Simulation summary

At the DFT-HSE06 level, PdAu₂Al₆ (100) (Immm, orthorhombic) (8.5 Å thin film) shows a near-Fermi-level density of states (DOS, window half-width ≈ 0.2 eV) of 0.368 states/eV per atom.
At the DFT-r2SCAN level, a neutral N vacancy (site 3 of 4) in Nb3VN4 (P3m1) (32-atom cell) shows a mean outward displacement of first-shell atoms from the defect site of 0.174 angstrom and a largest displacement magnitude among host-lattice atoms of 0.622 angstrom.
At the DFT (LDA) level, neutral V_Nb (site 3 of 3) in Hf₃TaNb₃C₇ (Cm, monoclinic) (42-atom supercell) shows a near-Fermi-level density of states (DOS, window half-width ≈ 0.4 eV) of 0.315 states/eV per atom.
According to DFT-r2SCAN, Au_Cd in alpha-cesium tetraiodocadmate (1 out of 4) has a computed width of the largest electronic gap close to E_F of 2.888 eV and a computed energy gap between occupied and unoccupied states of 0.000 eV.
At the DFT-PBEsol level, U3ReO12 (Im-3m) (remark: doubtful) shows a near-Fermi-level density of states (DOS, window half-width ≈ 0.4 eV) of 0.897 states/eV per atom and a spin polarization ratio near the Fermi energy of 13.65 %.
At the rVV10 level, Al2Te2BrI (Cm) shows a computed width of the largest electronic gap close to E_F of 1.617 eV and a computed energy gap between occupied and unoccupied states of 1.617 eV.
According to DFT-r2SCAN, In₂AlGa₅P₆Sb₂ (Cm, monoclinic) has an average distance from Ga to its 4 nearest neighbors of 2.473 angstrom and an average distance from Al to its 4 nearest neighbors of 2.514 angstrom.
At the DFT-HSE06 level, Rh substituting for Be in zinc-blende BeSe (F-43m) (1 in 27) shows a computed energy gap between occupied and unoccupied states of 1.461 eV, a net spin magnetic moment per cell of 3 μB and a max. atomic spin moment m_s of 1.711 μB.
At the SevenNet-l3i5 (machine-learned potential) level, LaAuZn₂In (I-4m2, tetragonal) (remark: without LO-TO splitting) shows a highest-frequency Γ mode without LO–TO splitting of 202 1/cm.
At the DFT-r2SCAN level, ordered CdSe₀.₅Te₀.₅ (Cm, monoclinic) shows a unit-cell parameter a of 30.33 angstrom, a lattice constant b of 4.489 angstrom and a unit-cell parameter c of 7.770 angstrom.
At the AM05 level, Zn_Pd in Nb₂Pd₄InGa (Pmmm, orthorhombic) (1 out of 16) (remark: doubtful: it includes the strain energy of another functional's geometry) shows a substitutional energy of 0.91 eV.
According to v2-sregTM, CaAuIn (100) (Pnma, orthorhombic) (14.6 Å thin film) has a near-Fermi-level density of states (DOS, window half-width ≈ 0.2 eV) of 0.494 states/eV per atom.
At the MACE-MPA-0 (machine-learned potential) level, Mg_Cu in LaCuCdAs₂ (P3m1, trigonal) (1 out of 6) shows a substitutional energy of -0.83 eV.
At the vdW-DF2 level, Ti substituting for Hf in a sheet of HfS2 (6.25% Ti) shows a conduction band minimum below the vacuum level of 5.57 eV.
At the DD-PBE0 level, Sb substituting for As in Rb2SrCaAs2 (P-4m2) (1 in 8) shows a computed width of the largest electronic gap close to E_F of 2.028 eV and a computed energy gap between occupied and unoccupied states of 2.028 eV.
At the DFT-HSE06 level, CsY₂TlSe₄ (11-20) (P-6m2, hexagonal) (8.3 Å thin film) shows a computed band gap of 2.82 eV.